RPBE gives one Pd adatom at the triangular-microfaceted B step of the Au(111) surface an adsorption energy difference between the foot of the step and the terrace (step minus terrace, negative if the step is favored) of -0.591 eV.
LAK on r2SCAN geometries predicts that an O atom (bonded to 2 In and 2 Zn at 1.98 to 2.17 Å) in amorphous In-Zn oxide (In:Zn = 1:1) (defect-free, quenched sample 6) (remark: such values missed their lab check; a learned potential made the glass; the sign means little, as η is near 1) has a ¹⁷O NMR quadrupolar coupling parameter C_Q of -2.80 MHz.
harmonic transition-state theory on rev-vdW-DF2 gives Si2H6(ad) → 2 SiH3(ad) on Si-terminated Mo3Si(110), precovered with 5.9 I per nm² (slab area 1.35 × 10⁻¹⁴ cm² per cell) (remark: this method missed its lab check on clean surfaces' barriers; it may split as it lands; the layer rearranges into a higher form than its reference, and a lower one may exist) a decadic logarithm of the forward rate coefficient in s⁻¹ at 200 °C of -7.4, a decadic logarithm of the forward rate coefficient in s⁻¹ at 300 °C of -4.3 and a decadic logarithm of the forward rate coefficient in s⁻¹ at 400 °C of -2.1.
PBEsol predicts that Mg substituting for Ir at the Σ3 (111)[1-10] symmetric tilt grain boundary in IrAl with the CsCl structure (solute coverage of one atom per 0.62 nm²) (remark: not checked against measurements) has a ΔE_seg for the lowest-energy segregation site, bulk IrAl substitutional reference (negative = attractive) of -0.82 eV.
r2SCAN+rVV10 gives the band of the rock of CH3 bonded to Si (the highest in wavenumber of 3 such; 3 modes per cell) at the reacting site before the step SiMe3* → SiMe2* + Me* (earlier: SiMe3(NMe2) dissociates at its bond to NMe2) on clean Ir(111) (computational cell 1.0 nm² in area) (remark: such values missed their lab check in r2SCAN+rVV10) an ω_harm (intensity-weighted mean) of 822 1/cm and a harmonic wavenumber with deuterium substituted for hydrogen of 678 1/cm.
LAK on r2SCAN geometries predicts that a Zn atom (bonded to 5 O at 2.01 to 2.19 Å) in amorphous In-Ga-Zn-O (In:Ga:Zn = 1:3:6) (defect-free, melt-quenched sample 5) (remark: such values missed their lab check; a learned potential made the glass) has a C_Q (e²qQ/h) of ⁶⁷Zn of 13.2 MHz.
transition-state theory on r2SCAN+rVV10 predicts that one chlorine atom on free-standing monolayer hexagonal BN with a B monovacancy whose 3 surrounding atoms are replaced by O (remark: not checked against measurements; bonds of the sheet break open; the atom probably desorbs more easily than it passes; rough, by a factor of ten or more; no tunnelling) has a common logarithm of the rate per second of passage over the barrier through the sheet, from where it lands, at 25 °C of -48.0, a log₁₀ of the TST pre-exponential factor in s⁻¹ for through-sheet crossing from the landing site, 25 °C of 10.7, a common logarithm of the rate per second of passage over the barrier through the sheet, from where it lands, at 400 °C of -15.2 and a log₁₀ of the TST pre-exponential factor in s⁻¹ for through-sheet crossing from the landing site, 400 °C of 10.8.
r2SCAN+rVV10 gives one Xe atom in amorphous H12Si108 (a-Si:H, 10 at.% H) (most stable site in a single supercell, center 2.34 Å from the nearest unperturbed host atom, shortest guest–host distance d(Xe–H) = 2.60 Å) (remark: not checked against measurements; a learned potential made the glass) a ΔE_sol (free gas → dissolved state, negative if exothermic) of 0.41 eV and a zero-point correction to the dissolution energy of 0.01 eV.
RPBE//r2SCAN+rVV10 gives the reaction N-TaCl4* + NH2 → N-TaCl3(NH2)* + Cl (ligand's substitution by a radical; following N-H* + TaCl5 → N-TaCl4* + HCl; the grafted Ta is bonded to one N of the surface) on θ-TaN(0001) terminated by a full layer of NH at the sites of the next N layer (slab model with a 0.89 nm² lateral cell) (remark: not checked against measurements; its electronic state is in doubt) an Ea (relative to the adsorbed state) of 0.44 eV, an apparent barrier referenced to separated reactants of -0.30 eV, a reverse barrier height with respect to the products in their adsorbed state of 0.94 eV and an energetic span δE, max(Ej − Ei) with state j after state i, desorption included of 1.62 eV.
r2SCAN+rVV10 gives a perovskite superlattice with SrTiO3 and SrZrO3 layered parallel to the (110) plane (cation planes per layer: 3 and 1, stress: zero, space group: P21, axes: pseudocubic with a ≤ b) (remark: not checked against measurements; the cell is polar, so this may be a frozen ferroelectric's response; omits the quantum motion that keeps real SrTiO3 non-polar) an ionic polarization P_ion (nominal charges) of 15.4 μC cm⁻².
RPBE on rescaled r2SCAN geometries gives vacancy-trapped boron in tetragonal Ta [P42/mnm] (lowest of the inequivalent Ta sites, B coordinated by 10 Ta, vacancy formation included, B referenced to α-rhombohedral B) (remark: not checked against measurements) a heat of solution without zero-point correction of 1.02 eV.
r²SCAN predicts that an O atom (bonded to 4 Zn; 3.43 Å from the defect) at interstitial H (charge +1; as a hydroxyl; nearest metals Ga at 2.5 Å, Zn at 2.6 Å, Zn at 2.7 Å, Ga at 2.8 Å and Zn at 3.0 Å) in amorphous Ga-Zn-O with Ga:Zn = 1:2 (remark: such values missed their lab check; a learned potential made the glass; includes a lasting rearrangement of the glass) has a ¹⁷O NMR quadrupolar coupling parameter C_Q of -1.15 MHz and an electric field gradient asymmetry parameter of 0.53.